Computed values

According to r²SCAN+rVV10, a free-standing Hf0.5Zr0.5O2 slab (parent phase: non-polar orthorhombic Pbcn, orientation: (111), cation layers: 5) (indices based on a 4.9 × 5.7 × 5.2 Å unit cell, alternating Hf/Zr layers, 2 substitution(s) of 2 F for one O per 48 Å² on each side) (remark: not checked against measurements; the k-mesh can miss a band edge) has an electron affinity (from the bulk band edge, face with the higher vacuum level) of 3.98 eV and an electron affinity (from the bulk band edge, face with the lower vacuum level) of 3.91 eV.